We ran r²SCAN on the (101) ThZn12 surface (space group I4/mmm) (remark: on the first side of (101), next to Th and Zn) and found that its barrier to splitting adsorbed H2 in r2SCAN is 0.48 eV, its barrier to splitting gaseous H2 in r2SCAN is 0.251 eV, its energy of H2's fragments side by side in r2SCAN is -0.40 eV and its transition-state energy for splitting H2 in r2SCAN is 0.25 eV.
We ran r²SCAN on the (110) Ta8Os surface (space group I4/mmm) (remark: on the Ta2Os side of (110), nearest to Ta) and found that its barrier to splitting adsorbed H2 in r2SCAN is 0.01 eV, its energy of H2's fragments side by side in r2SCAN is -2.27 eV and its transition-state energy for splitting H2 in r2SCAN is -0.25 eV.
We ran r²SCAN on the (102) MgHgZn2Se4 surface (space group I-42m) (remark: on (102), next to Hg and Se) and found that its barrier to splitting adsorbed H2 in r2SCAN is 1.35 eV, its barrier to splitting gaseous H2 in r2SCAN is 1.227 eV, its energy of H2's fragments side by side in r2SCAN is 0.45 eV and its transition-state energy for splitting H2 in r2SCAN is 1.23 eV.
When the (111) surface of Pu2BeSi3 (space group Fmmm) is calculated with r²SCAN (remark: on (111), next to Pu), the barrier to splitting adsorbed H2 in r2SCAN is 0.09 eV and the transition-state energy for splitting H2 in r2SCAN is -0.10 eV.
We ran r²SCAN on the (001) TiCu3Zn surface (space group Cmcm) (remark: on (001), next to Ti) and found that its barrier to splitting adsorbed H2 in r2SCAN is 0.13 eV and its transition-state energy for splitting H2 in r2SCAN is -0.28 eV.
We ran r²SCAN on the (001) tetragonal SrMoO4 surface (remark: on (001), next to Mo, O and Sr) and found that its barrier to splitting adsorbed H2 in r2SCAN is 1.54 eV, its barrier to splitting gaseous H2 in r2SCAN is 1.439 eV and its transition-state energy for splitting H2 in r2SCAN is 1.44 eV.
We ran r²SCAN on the (112) surface of Sr5Ge3 (space group I4/mcm) (remark: on (112), next to Ge and Sr) and found that its barrier to splitting adsorbed H2 in r2SCAN is 0.00 eV, its energy of H2's fragments side by side in r2SCAN is -0.89 eV and its transition-state energy for splitting H2 in r2SCAN is -0.13 eV.
When the (112) CaZn3Ga surface (space group I4mm) is calculated with r²SCAN (remark: on the Ga side of (112), next to Ca and Zn), the barrier to splitting adsorbed H2 in r2SCAN is 0.63 eV, the barrier to splitting gaseous H2 in r2SCAN is 0.54 eV, the energy of H2's fragments side by side in r2SCAN is -0.38 eV and the transition-state energy for splitting H2 in r2SCAN is 0.54 eV.